Simulation summary

Within DFT-HSE06, a V_O–2H complex near the o-Hf0.5Zr0.5O2(100)/a-SiO2 interface (in orthorhombic Hf0.5Zr0.5O2, 3.0 Å from interface 1) (remark: one site in one model; this method missed its lab check) is found to have a one third of the trace of the 91Zr hyperfine tensor A, atom with the most spin, charge state +1 of 83.7 MHz. Within DFT-HSE06, defect complex V_O + 2 H near the heterointerface of an amorphous ZrO2 film on amorphous SiO2 (at a depth of 0.3 Å in amorphous ZrO2 from interface 1) (remark: one site in one model; the passivant doesn't stay bonded at the defect; the defect moves or rebonds away from this site; this method missed its lab check) is found to have a one third of the trace of the 91Zr hyperfine tensor A, atom with the most spin, charge state +3 of 77.7 MHz. oxygen vacancy near the a-ZrO2/a-Al2O3 interface (0.6 Å deep in the a-ZrO2 layer measured from interface 1, bonded to 3 Zr) was studied in DFT-HSE06 (remark: one site in one model; this method missed its lab check), where its one third of the trace of the 91Zr hyperfine tensor A, atom with the most spin, charge state +1 equals -183.7 MHz.